Simulation summary

amorphous In-Ga-O with In:Ga = 1:1, O atom (bonded to 2 In and 2 Ga; 3.53 Å from the defect) at two interstitial H from a split H2 (charge 0; as one H on metal and a hydroxyl; the metals nearest to either H are In at 1.8 Å, Ga at 2.3 Å, In at 2.7 Å, In at 2.7 Å and In at 2.8 Å); r²SCAN (remark: not checked against measurements; a learned potential made the glass; with the core hole its sign may differ); initial-state O 1s binding-energy shift (relative to its element's mean in the defect-free film) 0.36 eV; initial-state O 1s binding-energy shift (relative to the same atom without the defect) 0.17 eV
a 5-atom Ru cluster on α-cristobalite SiO2(101) with 4.9 NH2 per nm², lowest form found, unreacted with the surface; rev-vdW-DF2 (remark: the same calculation in r2SCAN+rVV10 missed its lab check; may include a change of the surface itself; an atom lies within the surface; includes a change of depth between the clusters; rests on an intact structure that is metastable against reacting with the surface; the surface is metastable, as it has a lower form); energy to detach one atom as an isolated adatom 3.23 eV
unmodified gold (111), ordered monolayer of the carboxylic acid C11H5F17O2 (R-COOH → RCOO* + ½ H2, R = 1H,1H,2H,2H-perfluorodecyl), 2.29 molecules per nm², 1 per cell; optB88-vdW on rev-vdW-DF2 geometries (remark: this kind of calculation missed its lab check; such changes were mostly too negative; noisy by about 0.05 eV; without the herringbone reconstruction); change in work function on coating 0.72 eV
amorphous Ga-Zn-O with Ga:Zn = 1:5, Ga atom (bonded to 4 O; 3.82 Å from the defect) at an O vacancy holding one H (charge +1; as H on metal; the missing O was bonded to 1 Ga and 3 Zn; nearest metals Zn at 1.9 Å, Ga at 2.0 Å, Zn at 2.0 Å, Zn at 2.4 Å and Zn at 3.1 Å); LAK on r2SCAN geometries (remark: such values missed their lab check; a learned potential made the glass); quadrupole coupling C_Q of ⁷¹Ga 18.6 MHz
diamond-cubic Ge (Fd-3m), interstitial H, at the measured lattice, charge 0, spin 1/2, about D3d symmetry, nucleus: Ge with 4 Ge at 2.44 to 2.45 Å, 7.66 Å from the atom with the most spin, mean of 6 alike; r2SCAN on HSE06 geometries (remark: this charge is never the stable one; probably depends on the cell's size; the isotropic part lacks core polarization); isotropic ⁷³Ge hyperfine coupling a -9.14 MHz; axial ⁷³Ge hyperfine coupling b (A∥ = a + 2b) -0.10 MHz
N dangling bond (backed by two Si) with added CH3 near the interface of Si4O5N2 on Si(001), 4.5 Å into the amorphous Si4O5N2 from interface 2; r²SCAN (remark: one site in one model; this method missed its lab check); C-H bond length (charge state 0) 1.092 Å; harmonic C-H stretch wavenumber (charge state 0) 3057 cm-1; anharmonic C-H stretch wavenumber (charge state 0) 2936 cm-1; harmonic C-D stretch wavenumber (charge state 0) 2244 cm-1; anharmonic C-D stretch wavenumber (charge state 0) 2178 cm-1
Re adatom on free-standing O-doped 1H-WS2 monolayer (one upper-face S replaced by O); r2SCAN+rVV10 (remark: not checked against measurements; a trap on the path costs more to leave; from below, a trap on the path costs more to leave; assumes that the spin changes freely); barrier to pass through the sheet from where it lands (from above) 2.30 eV; barrier to pass through the sheet from where it lands (from below) 2.12 eV
RuO2(110)-supported Nb_3 cluster (bare support), lowest form found, including any reaction with the surface; GGA-PBEsol (remark: it reacts with the surface, and a lower structure may well be missing; the slab's magnetism may be an artefact); shortest Nb-Nb distance within the cluster 3.00 Å; shortest distance to a surface O atom 1.90 Å; net Bader charge on the cluster 6.66 e; net Hirshfeld spin moment on the cluster 0.0 μB; adhesion energy against the free cluster frozen in this shape (positive if bound) 26.36 eV
hexagonal lanthana (P-3m1, #164), complex of a Hf atom occupying a La lattice site and an Y atom occupying a La lattice site, in its lowest form at each charge; DD-r2SCAN (remark: not checked against measurements); lowest principal value of the elastic dipole (positive if it expands the crystal) (charge +1, Fermi level at the valence band top) -15.2 eV; middle principal value of the elastic dipole (positive if it expands the crystal) (charge +1, Fermi level at the valence band top) -13.8 eV; highest principal value of the elastic dipole (positive if it expands the crystal) (charge +1, Fermi level at the valence band top) -4.0 eV
cation-terminated In0.5Ga0.5As(001)/Al2O3 heterostructure, As atom (bonded to 1 Ga at 2.52 Å and 2 In at 2.59 to 2.63 Å; 2.7 Å from the defect's centre; 1.9 Å into the In0.5Ga0.5As from the interface) at a Ga dangling bond (backed by two As and one O) with Si in place of the Ga (charge 0; 0.2 Å into the In0.5Ga0.5As from the interface) in a stack; PBEsol ΔSCF on HSE06 geometries (remark: atoms' shifts narrowly missed their lab check; one small model of the interface; the alloy is an ordered stand-in); core-level As 3d binding-energy shift (relative to the mean line inside the In0.5Ga0.5As without the defect) 0.03 eV; initial-state part of the As 3d shift (relative to the mean line inside the In0.5Ga0.5As without the defect) 0.06 eV; final-state (screening) part of the As 3d shift (relative to the mean line inside the In0.5Ga0.5As without the defect) -0.03 eV
zinc-blende InP (F-43m), O on P's site next to S on P's site, charge +1, spin 1/2, about Cs symmetry, nucleus: In with 1 O at 2.31 Å and 3 P at 2.56 to 2.58 Å, 3.73 Å from the atom with the most spin; DD-PBE0 on HSE06 geometries (remark: this charge is never the stable one; the isotropic part lacks core polarization); isotropic ¹¹⁵In hyperfine coupling a 385 MHz; axial ¹¹⁵In hyperfine coupling b (A∥ = a + 2b) 21.4 MHz
amorphous In-Zn oxide (In:Zn = 1:2), O atom (bonded to 1 In and 3 Zn; 3.04 Å from the defect) at an O vacancy holding one H (charge -1; as H on metal; the missing O was bonded to 4 Zn; nearest metals Zn at 1.6 Å, Zn at 1.6 Å, Zn at 1.8 Å, Zn at 2.1 Å and Zn at 3.3 Å); HSE06 on r2SCAN geometries (remark: such values missed their lab check; a learned potential made the glass; it may ionize in a larger cell; metals trap two of the electrons, and in HSE06 such forms are almost never as stable as charge +1); quadrupole coupling C_Q of ¹⁷O 1.86 MHz
single interstitial In atom in a-W39Si23N38, relaxed from the largest voids, mean over sites; r²SCAN (remark: not checked against measurements; a learned potential made the glass); solution energy (against bulk In) 0.76 eV
cubic yttria, complex of an Al atom occupying an Y lattice site and a Hf atom occupying an Y lattice site, charge +1, on the Y site with 6 O at 2.25 to 2.33 Å and the Y site with 6 O at 2.28 Å; r²SCAN (remark: such values missed their lab check); initial-state O 1s binding-energy shift from the perfect crystal (one atom 1.6 Å from the defect's centre) 0.11 eV; initial-state O 1s binding-energy shift from the perfect crystal (one atom 1.7 Å from the defect's centre) 0.00 eV; initial-state O 1s binding-energy shift from the perfect crystal (mean over 2 atoms 2.5 Å from the defect's centre) 0.49 eV; initial-state O 1s binding-energy shift from the perfect crystal (one atom 2.8 Å from the defect's centre) 0.46 eV; initial-state O 1s binding-energy shift from the perfect crystal (one atom 2.9 Å from the defect's centre) 0.49 eV; initial-state O 1s binding-energy shift from the perfect crystal (one atom 3.1 Å from the defect's centre) 0.41 eV
gas-phase reaction of IrH(PF3)3 with CH4 giving the oxidative-addition product IrH2(CH3)(PF3)3; ωB97X-D3(BJ); Hirshfeld charge on the Ir in the product -0.12 e
cubic cerium dioxide, Be atom occupying a Ce lattice site; r²SCAN; Bader charge of the Be atom (defect charge +4) 1.76 e; Bader charge of the Be atom (defect charge +3) 1.76 e; Bader charge of the Be atom (defect charge +2) 1.76 e; Bader charge of the Be atom (defect charge -2) 1.75 e
the reaction Ir(cod)* + O* → Ir(cyclo[CH2CH2CHCHCH2CHCHCH])* + OH* on Ir(100), cod: 1,5-cyclooctadiene; r2SCAN+rVV10//rev-vdW-DF2 (remark: this method puts whole depositions too far uphill); reaction energy (each species adsorbed separately) -0.21 eV
amorphous multicomponent oxide with In, Ga and Zn cations in a mole ratio of 1:1:2, O atom (neighbours Ga at 1.82 Å (which has 3 O), Zn at 1.87 Å (4 O), Zn at 1.95 Å (4 O); 3.23 Å from the defect) at an O vacancy with one H 3.4 Å away (charge 0; as H on metal; the missing O was bonded to 1 Ga and 3 Zn; the metals nearest to the vacant site are Zn at 1.8 Å, Ga at 1.8 Å, Zn at 2.9 Å, Zn at 3.4 Å and Zn at 3.4 Å); LAK on r2SCAN geometries (remark: a learned potential made the glass; this form is never the stable one in HSE06); net s spin on the atom (in its PAW sphere) 0.006 electrons; net p spin on the atom (in its PAW sphere) 0.091 electrons
V_O defect in amorphous In-Ga-Zn oxide, In/Ga/Zn = 3/1/1, 168-atom sample no. 7; HISS (remark: a learned potential made the glass; not checked against measurements); transition level below conduction band (+2/0, between each charge's most stable site) -0.23 eV
Nb2O5 (amorphous), one Kr atom, at one cell's bottleneck, in a ring of 6 Nb and 6 O atoms, centred 1.84 Å from the nearest atom of the undisturbed glass, closest contact Kr to O 2.70 Å; r2SCAN on r2SCAN+rVV10 geometries (remark: not checked against measurements; a learned potential made the glass); barrier to permeation (highest point of the easiest path through the glass, relative to the free gas) 2.78 eV; barrier to diffusion (highest point of the easiest path through the glass, relative to the lowest site) 2.12 eV
CH2CH(CH2)NC(CH2)NC(CH2)CH2 on a NiSi(010) surface terminated by both Ni and Si atoms (indexed with b < a < c); optB88-vdW//rev-vdW-DF2 (remark: the same calculation in rev-vdW-DF2 missed its lab check); formation energy (against CH4(g), NH3(g) and H2(g)) 6.16 eV
GaP (F-43m) with Si on 3.12% of the Ga sites (7.7×10²⁰ cm⁻³), periodic array of neutral dopants, at the undoped r2SCAN lattice, no spin-orbit coupling; TASK on r2SCAN geometries (remark: the same calculation in HSE06 missed its lab check; the sampled k-points may miss some valleys); Fermi level above the valence band edge 2.505 eV; optical effective mass of the electrons 0.426 m_e; unscreened plasma energy 1.58 eV
monoclinic zirconium dioxide (P21/c, #14), complex of a C atom occupying an O lattice site and a Sc atom occupying a Zr lattice site, charge +1, spin 1, on the O site with 3 Zr at a mean 2.09 Å, about C1 symmetry, nucleus: Zr with 6 O at 2.10 to 2.23 Å and 1 C at 2.37 Å, 2.37 Å from the atom with the most spin; r2SCAN on HSE06 geometries (remark: the isotropic part is numerically unsure by about 3 MHz; the isotropic part lacks core polarization; in a test radical the isotropic part was over 25% off the all-electron value); isotropic ⁹¹Zr hyperfine coupling a -31.0 MHz
wurtzite ZnO (P63mc), Ag on Zn's site next to Al on Zn's site, charge +1, C1 symmetry, local vibrational mode: the highest of 8, mainly a stretch of O-Al; r²SCAN; share of the mode's kinetic energy (on an O 1.75 Å from the defect's Al) 0.61; share of the mode's kinetic energy (on the defect's Al) 0.36; angle of the motion from the c axis (for the defect's Al) 69 degrees
protonolysis reaction RhF6(g) + HCOOH(g) → Rh(HCOO)F5(g) + HF(g); PBE0-D3(BJ)//ωB97X-D3(BJ) (remark: the same calculation in ωB97M-V missed its lab check on activation energies); transition-state enthalpy at 298 K (relative to the separated reactants, quartet path, step 3 of 3) 19.6 kJ/mol
a 6-atom Nb cluster on bare Si(100), with buckled dimers (p(2×2)), unreacted with the surface; HSE06+D3(BJ)//r2SCAN+rVV10 (remark: the same calculation in r2SCAN+rVV10 missed its lab check; an atom lies within the surface; rests on an intact structure that is metastable against reacting with the surface; the flat form isn't level); energy of the heaped or upright form less the flat-lying form 0.25 eV
gas-phase dissociation SbMe2(NEtMe) → SbMe2 + NEtMe; ωB97M-V//ωB97X-D3(BJ) (remark: not checked against measurements); bond dissociation energy at 0 K 2.19 eV
aluminum nitride (AlN), complex of an Y atom occupying an Al lattice site and the H interstitial, charge 0, spin 1/2, about Cs symmetry, nucleus: Y with 1 H at 2.15 Å and 5 N at 2.16 to 2.90 Å, part of the defect, 2.15 Å from the atom with the most spin; r2SCAN on HSE06 geometries (remark: this charge is never the stable one); net spin on the atom (in its Voronoi cell) 0.018 electrons
initially bare TiN(100), then modified (added F: 16.8 per nm²), recoil ejection of TiF from the surface, kick along the outward normal to the group TiF as a whole, which has 5 Ti-N bonds to the surface and whose Ti lies 1.80 Å below the highest atom, 0.71 nm² cell at 0 K; PBEsol on r2SCAN geometries (remark: not checked against measurements); frozen-atom removal energy (to take neutral TiF far away with every atom frozen) 9.49 eV
(0001) surface of β-Si3N4 with NH2 and NH coverages of 6.0 and 6.0 nm⁻², N atom (in Cl4H3N2Si2; bonded to 2 H and N; donating an H bond to N) of the adsorbed product of the step N-Si(SiCl3)Cl2* + N2H4 → N-Si(SiCl3)Cl(NHNH2)* + HCl (earlier: Si2Cl6 binds at N-H and loses Cl as HCl; SiCl3 = trichlorosilyl), coverage 0.67 per nm²; HSE06 ΔSCF on r2SCAN+rVV10 geometries (remark: not checked against measurements; the product may have lower forms); core-level N 1s binding-energy shift (relative to N bonded to 2 H and N in gaseous N2H4) -1.67 eV
amorphous In-Ga oxide (In:Ga = 2:1), O atom (bonded to 2 In and 1 Ga at 1.87 to 2.10 Å) (the lower in coupling of 2 such), defect-free, quenched sample 6; LAK on r2SCAN geometries (remark: such values missed their lab check; a learned potential made the glass); quadrupole coupling C_Q of ¹⁷O 4.22 MHz
tantalum mononitride (TaN) (P-62m, #189), Pt diffusion via vacancies, on Ta's site, paired with a vacancy of Ta; r²SCAN (remark: not checked against measurements; activation energies built on it missed their lab check); migration barrier (along [001]) 3.56 eV; upper bound on the migration barrier (in all three dimensions) 5.51 eV; top of the highest hop in which the guest moves (above the lowest guest-vacancy pair) 3.56 eV